HSE06 (partly with r²SCAN force constants) + T-matrix and Boltzmann transport predicts that Mo_C in 4H-SiC (P6₃mc) (4H structure, Mo relaxed to an interstitial-like position next to the vacant hexagonal carbon site, defect charge +2, 1×10²⁰ defects per cm³, excluding scattering by free carriers) (remark: the same calculation in r2SCAN missed its lab check on dopants that give free carriers; the defect's scattering is probably a little low; from a small supercell, whose images affect the defect strongly) has an avg. phonon-defect scattering rate (ΔIFC only, f = 2 THz) of 0.66 ns⁻¹, an avg. phonon-defect scattering rate (ΔIFC only, f = 3 THz) of 4.5 ns⁻¹, an avg. phonon-defect scattering rate (ΔIFC only, f = 4 THz) of 35 ns⁻¹, an avg. phonon-defect scattering rate (ΔIFC only, f = 6 THz) of 89 ns⁻¹, an avg. phonon-defect scattering rate (ΔIFC only, f = 8 THz) of 180 ns⁻¹ and an avg. phonon-defect scattering rate (ΔIFC only, f = 12 THz) of 180 ns⁻¹.